Simulation summary

crystal, symmetry, system, theory, remark, ¹⁷O NQCC [MHz], spin density integrated over the atom's Voronoi cell [electrons]
o-hafnium oxide, "Pca2_1, no. 29", "N–N complex (N_O–N_O), charge +3, spin 1/2, on the O site with 3 Hf at a mean 2.10 Å and the O site with 4 Hf at a mean 2.18 Å, about C1 symmetry, nucleus: O with 3 Hf at 2.04 to 2.16 Å, 2.62 Å from the atom with the most spin", r2SCAN on HSE06 geometries, the electron may be partly the host's own, 0.87, 0.027
α-Al2O3, R-3c, "La on Al's site next to Zr on Al's site, charge 0, spin 1/2, about C3 symmetry, nucleus: O with 3 Al at 1.81 to 1.94 Å and 1 La at 2.15 Å, 4.06 Å from the atom with the most spin, mean of 3 alike", r2SCAN on HSE06 geometries, -, 3.80, 0.004
monoclinic zirconia, "P2_1/c, no. 14", "Co incorporated on the Zr sublattice, charge 0, spin 5/2, about C1 symmetry, nucleus: O with 1 Co at 2.07 Å and 3 Zr at 2.16 to 2.28 Å, 2.07 Å from the atom with the most spin", r2SCAN on HSE06 geometries, -, -1.71, 0.138
ordered Hf0.5Zr0.5O2, "Pc, no. 7", "Sc–vacancy complex (Sc_Hf–v_O), polar orthorhombic phase, Hf and Zr in alternate (001) planes, charge +2, spin 1/2, on the O site with 2 Hf and 1 Zr at a mean 2.11 Å, about C1 symmetry, nucleus: O with 2 Zr at 2.17 to 2.27 Å and 1 Sc at 2.24 Å, with the most spin", r2SCAN on HSE06 geometries, -, -11.8, 0.716
rutile germanium dioxide, -, "As incorporated on the Ge sublattice, charge 0, spin 1/2, about D2h symmetry, nucleus: O with 2 Ge at 1.87 Å and 1 As at 1.95 Å, 1.95 Å from the atom with the most spin, mean of 2 alike", r2SCAN on HSE06 geometries, this charge is never the stable one, 8.11, 0.066
MgO (magnesium oxide), -, "Ti–vacancy complex (Ti_Mg–v_Mg), charge -2, spin 1, about C2v symmetry, nucleus: O with 4 Mg at 1.98 to 2.06 Å and 1 Ti at 2.09 Å, 2.09 Å from the atom with the most spin, mean of 2 alike", r2SCAN on HSE06 geometries, -, 0.85, 0.034
β-Ga2O3, C2/m, "Fe on Ga's site next to Li on Ga's site, charge 0, spin 5/2, on the Ga site with 4 O at a mean 1.84 Å and the Ga site with 6 O at a mean 2.00 Å, about C1 symmetry, nucleus: O with 2 Ga at 1.83 to 1.98 Å and 1 Fe at 1.94 Å, 1.94 Å from the atom with the most spin", r2SCAN on HSE06 geometries, -, 4.88, 0.138
zircon-type hafnium silicate, -, "Si–H complex (Si_Hf–H_i), charge +2, spin 1/2, about C1 symmetry, nucleus: O with 1 Si at 1.64 Å and 2 Hf at 2.16 to 2.23 Å, 2.5 Å from the atom with the most spin", r2SCAN on HSE06 geometries, -, 2.07, 0.140